{"formula": "antipolar orthorhombic (Pbca) Hf0.5Zr0.5O2 with Ti on 6.25% of the cation sites", "case": "clamped to the polar phase's (001) plane at -1% biaxial strain, in its own lowest orientation, one quasi-random Hf15Zr15Ti2O64 cell", "xc": "HSE06 on r2SCAN+rVV10 geometries", "remark": "not checked against measurements", "highest filled level relative to the polar Pca21 film's (aligned at the anions) [eV]": -0.13, "lowest empty level relative to the polar Pca21 film's (aligned at the anions) [eV]": -0.13}